First-principles data

With HSE06 (partly with r2SCAN force constants) + T-matrix and Boltzmann transport, we obtain for substitutional Hf on the C site (Hf_C) in 3C-silicon carbide (charge state +2, Hf relaxed off-center, resembling an interstitial–vacancy pair, free-carrier scattering neglected) (remark: the same calculation in r2SCAN missed its lab check on dopants that give free carriers; the defect's scattering is probably a little low; may not be converged in the phonon mesh; rough, as it's largely extrapolated to long waves; from a small supercell, whose images affect the defect strongly) a phononic thermal conductivity at 300 K with 1 × 10²¹ defects per cubic centimetre of 34.6 W/mK.